Calculated properties

crystal  system  theory  remark  Se 3d core-level shift relative to the perfect crystal [eV]
zinc-blende ZnSe  vacancy–aluminum defect pair (Va_Zn–Al_Zn), charge -1, atom: Se with 3 Zn at 2.38 to 2.39 Å, 2.3 Å from the defect  PBEsol ΔSCF on r2SCAN geometries  such values missed their lab check, which had only other elements  -1.00